Simulation summary

We ran ωB97M-V//r2SCAN+rVV10 on the etch step (*Ge)3GeF + H2O(g) + H2O(g) → (*Ge)3Ge(OH) + HF(g) + H2O(g) (H2O replacing F, with a second H2O as the proton's relay) on Ge(111) covered by 1 ML F (one per top Ge atom) (1.25 nm² cell) (remark: r2SCAN+rVV10 missed its lab check on barriers) and found that its activation energy from the adsorbed state is 0.16 eV, its ΔETS (relative to the separated reactants) is -0.90 eV, its activation energy of the reverse reaction, measured from the adsorbed products is 0.17 eV and its maximum energy climb along the path through desorption, from any state to a later one is 1.19 eV.
When the reaction O-H* + GaMe3 → O-GaMe2* + CH4 (first ligand exchange) on hydroxylated wurtzite ZnO(10-10), with 3.0 terminal OH, 3.0 bridging OH and 3.0 H2O per nm² (1.34 nm² cell) is calculated with RPBE//r2SCAN+rVV10 (remark: r2SCAN+rVV10 missed its lab check on barriers), the activation energy from the adsorbed state is 0.58 eV, the energy of the transition state above the separated reactants is 0.76 eV, the reverse reaction barrier relative to the adsorbed product state is 1.96 eV and the overall barrier height, largest energy difference between any state and a later, higher one, counting desorption is 0.76 eV.
We ran RPBE//r2SCAN+rVV10 on the ligand transfer F* + SiHCl(CH3)2 → Cl* + SiHF(CH3)2, which hands Cl to a top Ca atom (originally bonded to 7 F) on CaF2(111) (1.52 nm² cell) (remark: r2SCAN+rVV10 missed its lab check on barriers; a barrierless path may exist; a lower path may exist) and found that its activation energy from the adsorbed state is 0.92 eV, its ΔETS (relative to the separated reactants) is 1.13 eV, its activation energy of the reverse reaction, measured from the adsorbed products is 1.26 eV and its maximum energy climb along the path through desorption, from any state to a later one is 1.13 eV.
When the reaction Zr-O + HBr → Zr-Br + H-O of one molecule with one Zr-O bond in amorphous-phase ZrO2 (at the bond with the lowest transition state found) is calculated with PBE0-D3(BJ) on r2SCAN+rVV10 geometries (remark: barely checked against measurements; a learned potential made the glass; probably about 0.2 eV too low, to judge by coupled cluster on molecules; the search is unsure in glasses with a metal; the molecule may have easier ways to react), the activation energy relative to the molecule's lowest-energy state next to the bond is 0.07 eV.